Calculated properties

Na2HPO4 (space group P21/c), electrons by r2SCAN with spin–orbit coupling → Seebeck coefficient at 300 K (doping 1e+18 per cm³) -406 μV/K, Seebeck coefficient at 300 K (doping 1e+19 per cm³) -215 μV/K, Seebeck coefficient at 300 K (doping 1e+20 per cm³) -69 μV/K
B2Cr2Ni (space group No. 71), at a temperature of 300 K by r2SCAN → median free path (heat carriers) 62 nm, median speed (heat carriers) 4.6 km/s, median lifetime (heat carriers) 12 ps
Ba3InLaO6 (space group No. 167), at a temperature of 600 K by r2SCAN → lattice thermal conductivity (a) 1.5 W/(m K), lattice thermal conductivity (b) 1.5 W/(m K), lattice thermal conductivity (c) 2.6 W/(m K)
Cr2S2Se2Zn (space group No. 216) by r2SCAN → highest phonon frequency 369 cm-1, mean phonon frequency 212 cm-1, Debye temperature of the mean phonon frequency 408 K, widest phonon gap 12 cm-1, zero point energy 39.5 meV/atom, isochoric specific heat at 298 K 0.405 J/(g K)
O5PdSe2 (space group No. 15) by r2SCAN+rVV10 → highest phonon frequency 842 cm-1, highest longitudinal phonon frequency at gamma 841 cm-1, mean phonon frequency 365 cm-1, Debye temperature of the mean phonon frequency 700 K, widest phonon gap 98 cm-1, zero point energy 67.9 meV/atom
ZnMnCr2O6 (space group R3) by r2SCAN+U → rms displacement at 298 K (Zn, c) 0.086 Å, rms displacement at 298 K (Zn, perpendicular to c) 0.067 Å, rms displacement at 298 K (Mn, c) 0.053 Å, rms displacement at 298 K (Mn, perpendicular to c) 0.051 Å, rms displacement at 298 K (Cr, c) 0.055 Å, rms displacement at 298 K (Cr, perpendicular to c) 0.052 Å
SrLaSbTe (space group R3m) by r2SCAN+rVV10 and r2SCAN (remark: signs depend on the cell's orientation) → piezoelectric stress coefficient (e15) -0.10 C/m², piezoelectric stress coefficient (e22) 0.08 C/m², piezoelectric stress coefficient (e31) -0.01 C/m², piezoelectric stress coefficient (e33) 0.03 C/m²
F5Pd2Rb (space group No. 74) by r2SCAN → volume 16.2 Å³ per atom